DFT results

The initial uptake of tricarbonyl(trimethylenemethane)ruthenium after the inhibitor butanethiol (100 Pa; a full layer wherever it stays) on Cu2O(100) (native Cu oxide model, 5.6 bridging OH/nm²) vs. a-SiO2 (4.1 OH/nm²) (p_precursor = 10 Pa) was studied in transition-state theory on optB88-vdW//r2SCAN+rVV10 (no better than guessing on published processes) (remark: r2SCAN+rVV10 missed its lab check on sticking probabilities; first steps on ideal surfaces, not a film's selectivity; one patch of a glass that a learned potential made; the reference surface relaxed to a lower form; the slab has a lower form; this approach missed its lab check on selectivity; uptake on oxidised Cu may be too low), where its lg of the uptake rate on surface-oxidised Cu relative to that on SiO2, at 150 °C equals -72.4.